CH2CHCCH* + O* -> CHCHCCH* + OH* on Ru (10-15) by rev-vdW-DF2 (remark: not checked against measurements) -> reaction energy for separately adsorbed reactants and products 0.19 eV
CH2CHCH2* → CH2CH* + CH2* on Si-terminated PtSi(011) (lattice parameters b < a < c) by rev-vdW-DF2 (remark: not checked against measurements) -> reaction energy for separately adsorbed reactants and products 0.85 eV
Cu (111), bare, reaction SiMe(NMe2)3 → C7H20N3Si* + H* (by C-H scission; SiMe(NMe2)3 = tris(dimethylamino)(methyl)silane), simulation cell cross-section 0.88 nm² by r2SCAN+rVV10 (remark: not checked against measurements) -> adsorbed-product state energy with respect to the isolated reactants -0.56 eV
loss of one Br atom from adsorbed TaBr4 to the surface, forming TaBr3* and Br*, on Si-terminated TaSi2(10-12) by RPBE//rev-vdW-DF2 (remark: this method puts whole depositions too far uphill; the surface itself rearranges) -> reaction energy for separately adsorbed reactants and products -0.58 eV
porous organosilicate glass (SiCOH) with two methyl groups to three Si (modelled as Si27C18O45H54), reaction Si-O + H2 → Si-H + H-O of one molecule with one Si-O bond, lowest found in a search over such bonds by PBE0-D3(BJ) on r2SCAN+rVV10 geometries (remark: the same calculation in r2SCAN+rVV10 missed its lab check on reaction energies; the glass is a bond-switching model) -> ΔE_rxn (vs. free molecule + empty glass, negative = favourable) 0.87 eV
loss of one H atom from adsorbed AlH3F to the surface, forming AlH2F* and H*, on Al-terminated Al3Ta(110) by r2SCAN+rVV10//rev-vdW-DF2 (remark: this method puts whole depositions too far uphill) -> reaction energy for separately adsorbed reactants and products 0.10 eV
Mo (110), bare, reaction aniline → NHPh* + H* (by N-H scission), simulation cell cross-section 1.12 nm² by r2SCAN+rVV10 (remark: not checked against measurements) -> annealed-surface reaction energy, separated reactants to adsorbed products -3.72 eV
amorphous Si3N4 with 4.3 NH2 and 4.3 NH per nm², reaction N-H* + Ta(NMe2)5 → N-Ta(NMe2)4* + HNMe2 (Ta(NMe2)5 = pentakis(dimethylamido)tantalum), 1.16 nm² cell by ωB97M-V//r2SCAN+rVV10 (remark: not checked against measurements; its edge-sharing tetrahedra may be unusually reactive; one patch of a glass that a learned potential made; the slab has a lower form) -> adsorbed-product state energy with respect to the isolated reactants -1.44 eV, E(separated products) − E(separated reactants) -0.73 eV, E(separated products) − E(separated reactants), with the surface annealed -0.88 eV, desorption energy of the gaseous by-product 0.71 eV
hydrogenated amorphous silicon carbonitride (SiCN:H) with 21% H (modelled as Si46N32C26H28), reaction Si-C + HF → Si-F + H-C of one molecule with one Si-C bond, at one 1.88 Å bond picked as typical, with the attacked Si bonded to 4 C, and the leaving C to 1 H and 3 Si at angles of 92°, 113° and 137° to the bond by rev-vdW-DF2 on r2SCAN+rVV10 geometries (remark: the same calculation in r2SCAN+rVV10 missed its lab check on reaction energies; the glass is a bond-switching model; this glass's gap and easiest reactions may be those of defects) -> ΔE_rxn (vs. free molecule + empty glass, negative = favourable) 0.44 eV
W (110), bare, reaction [C4H9O3P]H* + MoO2Cl2 → [C4H9O3P]MoOCl2(OH)* at a full inhibitor layer of butylphosphonic acid (bound by BuPO3H2 → PC4H10O3* + ½ H2; 5.4 per nm²), less one molecule per cell,, simulation cell cross-section 1.48 nm² by optB88-vdW//r2SCAN+rVV10 (remark: not checked against measurements; other bonds change too; the reference layer relaxed to a lower form) -> adsorbed-product state energy with respect to the isolated reactants -2.41 eV
a-Al2O3 (7.2 OH/nm²), reaction WF6 → WF5* + F* at a full inhibitor layer of acetic acid (bound by AcOH + OH* → C2H3O2* + H2O; 5.4 per nm²), simulation cell cross-section 1.11 nm² by r2SCAN+rVV10 (remark: not checked against measurements; one patch of a glass that a learned potential made; other bonds change too; the reference layer relaxed to a lower form; the slab has a lower form) -> adsorbed-product state energy with respect to the isolated reactants 0.13 eV
SiCl3F* → SiCl2F* + Cl* on the Si-terminated C54-TiSi2(111) surface by r2SCAN+rVV10//rev-vdW-DF2 (remark: not checked against measurements) -> reaction energy for separately adsorbed reactants and products -0.50 eV